DFT results

Calculations on the (001) surface of NaCuF3 (Pnma) (10.7 Å film) with r2SCAN+D4 (remark: doubtful: the cells may differ in a second way, such as a distortion that only some of them made, so their differences needn't come from the stated change) yield a surface energy γ of 0.50 J m⁻².
Calculations on Ga4Mg2Zn3 (Fmmm) with hybrid DFT (HSE06) yield an electronic DOS in a window of about ±0.4 eV centered on the Fermi energy of 0.312 states/eV per atom.